Calculated properties

a-InGaZnO (In:Ga:Zn = 2:3:1), O atom (bonded to 4 In at 2.14 to 2.36 Å), quenched, defect-free, sample ID 4
functional: HSE06 on r2SCAN geometries
remark: such values missed their lab check; a learned potential made the glass; the sign means little, as η is near 1
C_Q (e²qQ/h) of ¹⁷O: 2.66 MHz